Ir + Au system (two neutral atoms in free space), lowest electronic state found, head-on collision, vs. center-of-mass energy
functional: scalar-relativistic CCSD(T)
remark: not checked against measurements; lacks spin-orbit coupling, which matters here; less sure, as one determinant describes the pair poorly
minimum approach distance at an energy of 3 eV: 1.917 Å
minimum approach distance at an energy of 10 eV: 1.740 Å
minimum approach distance at an energy of 30 eV: 1.524 Å

an isolated pair of neutral Tc and Te atoms, lowest electronic state found, head-on collision, by centre-of-mass energy
functional: scalar-relativistic Hartree-Fock
remark: not checked against measurements
minimum approach distance at an energy of 1 eV: 2.121 Å
minimum approach distance at an energy of 3 eV: 2.013 Å
minimum approach distance at an energy of 10 eV: 1.800 Å
minimum approach distance at an energy of 30 eV: 1.551 Å
minimum approach distance at an energy of 100 eV: 1.246 Å
minimum approach distance at an energy of 300 eV: 0.971 Å